First-principles data

According to DFT-r2SCAN, Nb2MnCo9 (space group P4/mmm) has a Nb magnetic moment of -0.33 μB and a Mn magnetic moment of 3.52 μB.
At the DFT-r2SCAN level, Na2AuF6 (space group P21/c) shows an Au magnetic moment of 0.39 μB.
According to r2SCAN+rVV10, Nb2Te6I (space group P21/c) has a principal EFG component Vzz at the I site of 29.2 ×10²¹ V/m², a quadrupole asymmetry parameter for iodine of 0.92, an I quadrupolar coupling constant CQ (absolute value) of 486 MHz and a highest pure quadrupole resonance frequency of iodine of 130 MHz.
At the DFT-r2SCAN level, Ca5Ag3 (space group P63/mcm) shows a principal EFG component Vzz at the Ag site of 2.63 ×10²¹ V/m² and a quadrupole asymmetry parameter for silver of 0.39.